crystal  case  functional  remark  result
c-In2O3  silicon atom occupying an indium lattice site next to a molybdenum atom occupying an indium lattice site (Si(In)–Mo(In)), charge +2, C1 symmetry, local vibrational mode: the highest of 4 found about its light atoms, mainly a stretch of O-Si  r2SCAN meta-GGA  its lab check passed, but had no case like this  harmonic vibrational frequency shift on substituting ³⁰Si for the defect's ²⁸Si -8.1 cm^-1; Δω_harm (¹⁶O → ¹⁸O at an O site 1.68 Å from the defect Si) -24.3 cm^-1
non-defective Si-O bond near the SiO2-on-4H-SiC interface (polar faces, model 3)  0.2 Å into the amorphous SiO2 from interface 1, the Si face, (0001), of 4H-SiC against SiO2, total charge 0, reaction: Si-O + HF → Si-F + H-O  r2SCAN meta-GGA  one path at one site in one model; not checked against measurements  activation energy of the forward reaction 0.75 eV; E_a,rev 1.60 eV; reaction energy ΔE_r (E_FS − E_IS) -0.86 eV
(0001) face of beta-Si3N4 carrying 6.0 OH and 6.0 NH groups per square nanometer  etch step (*N)Si(OH)3 + H2O(g) → *NH + Si(OH)4(g) (H2O breaking the last Si-N back bond; once the site has reacted with 2 H2O), 1.50 nm² cell  RPBE//r2SCAN+rVV10  not checked against measurements; the reference surface relaxed to a lower form; the surface is metastable, as it has a lower form  adsorption energy E_ads before reaction (negative = exothermic) -0.18 eV; reaction energy from separated reactants to separated products -0.74 eV; E(adsorbed products) − E(separated reactants) -0.81 eV; E_des of the gaseous product 0.07 eV
H interstitial near the interfaces of a ZrO2/SiO2/Si(001) gate stack  1.0 Å into the amorphous ZrO2 from interface 3, the second interface of SiO2 with ZrO2, bonded to 1 O at charge +1, bonded to 2 Zr at charge -1  TASK  one site in one model; not converged with the cell's size; its depth differs with its charge; the same calculation in HSE06 missed its lab check  (+1/-1) charge transition level above the Si VBM 0.09 eV
amorphous InGaZnO4 slab bearing 6.9 OH per square nanometer of surface  band of the symmetric Si-Cl stretch of Cl bonded to Si (mixed with the skeletal bend at Si bonded to two Cl, O and Si; the 3rd highest in wavenumber of 3 such; one mode per cell) at the reacting site before the step O-Si(SiCl3)Cl2* + H2O → O-Si(SiCl3)Cl(OH)* + HCl (earlier: Si2Cl6 binds at O-H and loses Cl as HCl; SiCl3 = trichlorosilyl), 1.2 nm² cell  DFT (PBEsol)  one small patch, and a learned potential made the glass  mean bond length ⟨r⟩ of the stretching bonds 2.060 Å
clean Rh(111) surface  Cl atom (bonded to 3 Rh of the surface) of the adsorbed product of the step TaCl5 → TaCl4* + Cl*, coverage 1.01 per nm²  RPBE ΔSCF on r2SCAN+rVV10 geometries  not checked against measurements; the product may have lower forms  ΔE_B(Cl 2p3/2) + Φ(adsorbate-free surface), relative to the average over 5 Cl bonded to Ta in gaseous TaCl5 -2.29 eV
the first intermediate in the aqueous cleavage of the Ta-O bond of TaO(OH)2-OTaO(OH)2 (a cluster model of Ta2O5) by H3PO4  no further explicit waters, etchant at 1 mol/L, a path on which the metal first binds the new group; at this point: with the bond whole and a new group other than water on the metal  B3LYP-D4/C-PCM  -  Ta(central)–O(leaving) bond length 1.955 Å
the aqueous equilibrium [Fe(C2H6O7P2)(H2O)4] ⇌ [Fe(C2H5O7P2)(H2O)4]⁻ + H⁺  ligand, in any protonation state: 1-hydroxyethane-1,1-diphosphonate  LC-ωPBE-D3(BJ)/SMD//B3LYP-D4 with no outer waters and a literature proton hydration energy  the same calculation in ωB97M-V/SMD missed its lab check; the method's mean absolute error on like measurements is 4.1 log units  dissociation constant (pKa, 25 °C) 7.1
bare C54-TiSi2(001)  C atom (in C2H6N; bonded to 3 H and N; one of 2 alike) of reacted ZrCp(NMe2)3 (split into C9H17N2Zr (on Si and Ti) and C2H6N (on Ti)), coverage 0.64 per nm²  r2SCAN+rVV10  the thin slab distorts; the surface is metastable, as it has a lower form; other products may be lower  C-H bond length (min) 1.09 Å; longest C–H bond length 1.10 Å; bond length d(C-N) 1.46 Å; z − z(top heavy atom of the adsorbate-free surface) 2.9 Å
non-crystalline In-Zn oxide of metal composition In:Zn = 1:5  Zn atom (bonded to 4 O; 3.96 Å from the defect) at an O vacancy (charge +2; the missing O was bonded to 1 In and 3 Zn; nearest metals Zn at 2.0 Å, Zn at 2.2 Å, Zn at 2.5 Å, In at 2.6 Å and In at 3.3 Å)  LAK on r2SCAN geometries  such values missed their lab check; a learned potential made the glass  QCC C_Q for Zn-67 -23.2 MHz
an O vacancy near the interface of amorphous Al2O3 on monolayer WSe2  2.1 Å into the amorphous Al2O3 from interface 1, total charge +1, reaction: H in the O vacancy → the vacancy + H on a nearby anion  r2SCAN+rVV10  one path at one site in one model; may include a change elsewhere in the stack; an end point may not be fully relaxed; the end is hardly a minimum; the path dips below its start; the reactants have a lower arrangement; not checked against measurements  reaction energy ΔE_r (E_FS − E_IS) 2.30 eV
lanthanum-doped HfO2, monoclinic P21/c polymorph, 12.5% cation-site substitution, 3.12% of O sites vacant as compensation  clamped to the polar phase's (001) plane at -2% biaxial strain, in its own lowest orientation, one quasi-random Hf28La4O62 cell  DFT (PBEsol)  not checked against measurements; the polar phase is strongly distorted  energy difference from the polar Pca2_1 film, E − E_film(Pca2_1) 2.6 meV per formula unit